First-principles data

trigonal MnBaS2O8 [P321], neutral interstitial O (O(i)), 36-atom supercell
functional: PBEsol+DMFT
max. long-lived d moment (PM state): 4.856 μ_B
maximum short-time (τ = 0) d-shell moment: 4.870 μ_B

monoclinic Ni2Co5 [C2/m], (001)-oriented surface, 5.4 Å slab
functional: PBEsol+DMFT
max. long-lived d moment (PM state): 1.614 μ_B
maximum short-time (τ = 0) d-shell moment: 1.879 μ_B
mass enhancement m*/m: 3.951

CrLaAs2, (11-20)-oriented film, ≈8-Å-thick layer with the outermost La substituted by Pr, indices in the ordered crystal's lattice basis
functional: PBEsol+DMFT
max. long-lived d moment (PM state): 3.693 μ_B
maximum short-time (τ = 0) d-shell moment: 3.881 μ_B

trigonal NiNaO6I [P312], neutral interstitial Ni (Ni(i)), 27-atom supercell
functional: PBEsol+DMFT
max. long-lived d moment (PM state): 1.038 μ_B
maximum short-time (τ = 0) d-shell moment: 1.388 μ_B

tetragonal Co5CrAs [P4/mmm]
functional: PBEsol+DMFT
max. long-lived d moment (PM state): 0.523 μ_B
maximum short-time (τ = 0) d-shell moment: 2.116 μ_B

tetragonal Ni7Pd [P4/mmm], Cu-for-Ni substitution (Cu(Ni)) (site 2 of 4), 14.3% Cu doping
functional: PBEsol+DMFT
max. long-lived d moment (PM state): 0.416 μ_B
maximum short-time (τ = 0) d-shell moment: 1.047 μ_B

rock-salt NiO, C-for-O substitution (C(O)), on 1 of 16 sublattice sites
functional: PBEsol+DMFT
remark: not the ground state
max. long-lived d moment (PM state): 1.885 μ_B
maximum short-time (τ = 0) d-shell moment: 1.914 μ_B

cubic BiRu2Sc [Fm-3m]
functional: PBEsol+DMFT
max. long-lived d moment (PM state): 0.000 μ_B
maximum short-time (τ = 0) d-shell moment: 1.421 μ_B
mass enhancement m*/m: 1.139